Computed values

barium lead oxide (BaPb₃O₄) (Pm) was studied in SevenNet-l3i5+D3(BJ) (machine-learned potential) (remark: doubtful: the cell and its end members may not have kept one structure), where its energy of mixing from PbO and BaO in the Pbcm structure equals -20.13 meV/atom.
BaPbO2 (Pmc21) was studied in rev-vdW-DF2 (remark: doubtful: the cell and its end members may not have kept one structure), where its energy of mixing from PbO and BaO in the Pbcm structure equals -46.28 meV/atom.